Computed values

We ran HSE on an O vacancy (charge +1; the missing O was bonded to 2 Ga and 1 Zn; nearest metals Ga at 1.6 Å, Zn at 1.7 Å, Ga at 2.1 Å, Zn at 3.6 Å and Zn at 3.6 Å) in a-InGaZnO4 (cooling rate 3 K/ps) (remark: not checked against measurements; a learned potential made the glass) and found that its ΔE vs. the mean of the q+1 and q−1 charge states (state q never stable if ΔE > 0) is 1.19 eV.
We ran HSE on an O vacancy holding one H (charge 0; as H on metal; the missing O was bonded to 2 Ga and 1 Zn; nearest metals In at 1.9 Å, Zn at 2.2 Å, Ga at 2.7 Å, In at 3.0 Å and Ga at 3.1 Å) in amorphous indium gallium zinc oxide with an atomic ratio of In:Ga:Zn = 1:1:2 (remark: not checked against measurements; a learned potential made the glass; it may ionize in a larger cell) and found that its ΔE vs. the mean of the q+1 and q−1 charge states (state q never stable if ΔE > 0) is 0.40 eV.